FeO(OH) (I4/m): calculated and measured properties

### Density
| source | value | notes |
|---|---|---|
| r2SCAN+U | 3.52 g/cm³ | calculated |
| PBE | 3.52 g/cm³ | calculated |
| lab | 3.555 g/cm³ | akaganeite (β), calculated from X-ray cell |